First-principles data

[r2SCAN ΔSCF on r2SCAN+rVV10 geometries] hydroxyl-covered m-HfO2(-111) with terminal OH at 2.3/nm², bridging OH at 2.3/nm² and H2O at 2.3/nm², N atom (in C4H13N2Si; bonded to 2 C and Si, and to Hf of the surface) of the adsorbed product of the step O-H* + SiH(NMe2)3 → O-SiH(NMe2)2* + HNMe2, 0.76 nm⁻² coverage (remark: not checked against measurements; the product may have lower forms): N 1s BE shift relative to N coordinated to 2 C and one Si in tris(dimethylamino)silane (TDMAS) vapor = -0.09 eV, initial-state contribution to ΔEB(N 1s), referenced to the N site with one Si and 2 C neighbors in HSi[N(CH3)2]3(g) = 1.23 eV, core-hole screening contribution to the nitrogen 1s shift relative to N bonded to 2 C and Si in gaseous SiH(NMe2)3 = -1.32 eV
[HSE06 ΔSCF on r2SCAN+rVV10 geometries] α-cristobalite SiO2(101) with 4.9 single silanols per nm², N atom (in C12H31GaN3; bonded to 2 C and Ga) of reacted Ga(NEt2)3 (turned into C12H31GaN3 (with H from the slab, on O)), coverage 0.61 per nm² (remark: not checked against measurements; other products may be lower): core-level N 1s binding-energy shift (relative to N bonded to 2 C and Ga in gaseous Ga(NEt2)3) = -0.02 eV